DFT results

1. sodium antimony disulfide (NaSbS₂), thin (001)-oriented layer, ~11 Å thick, outermost Na replaced by Li: optB88-vdW electron affinity (EA) 4.6 eV
2. InGaTe₂(101) surface (space group I4/mcm), film thickness 5.2 Å: DFT-PBEsol electron affinity (EA) 4.2 eV
3. Ca₂RhF₈(001) surface (space group C2/m), film thickness 12.7 Å: r2SCAN+D3(BJ) electron affinity (EA) 6.3 eV
4. Ni₂PtF₈, thin (001)-oriented layer, thickness t ≈ 8 Å (ordered-cell indices), H substitution at the outermost F sites: HISS electron affinity (EA) 2.8 eV
5. ZrTeSe₄ (space group C2/m), 2D sheet, 2-layer: HSE06+D3 electron affinity (EA) 4.5 eV
6. KBiSTe (space group R3m), (11-20) surface, 4.3 Å film: DFT (r2SCAN) electron affinity (EA) 2.4 eV
7. strontium titanate (SrTiO₃) (space group R-3), (10-11) surface, film thickness 13.3 Å: DFT-PBEsol electron affinity (EA) 1.2 eV; vs measured: SrTiO3 (Pm-3m): electron affinity 3.9 eV
8. MgSn₂O₃ (space group Pmm2), 2D sheet, 2-layer: HSE06+D3 (remark: doubtful) electron affinity (EA) 1.6 eV
9. Hg₂InSe(010) surface (space group C2/m), film thickness 10.2 Å: hybrid DFT (HSE06) electron affinity (EA) 4.3 eV
10. Cd5S2SeTe2 (space group Cm), (010) surface, 4.3 Å film: DFT (r2SCAN) electron affinity (EA) 3.5 eV
11. Pb2SeTe (space group Pmn21), (100) surface, 9.1 Å film: HISS electron affinity (EA) 3.7 eV
12. SrCaTe₄(100) surface (space group P4/nbm), film thickness 13.7 Å: DFT-PBEsol electron affinity (EA) 3.8 eV